First-principles data

Crystal, Space group, System, Theory, Substitution energy E_sub [eV]
silver thioarsenate, "I-42m, No. 121", "Se_S defect, on 1 of 32 sublattice sites", hybrid DFT (HSE06), 0.07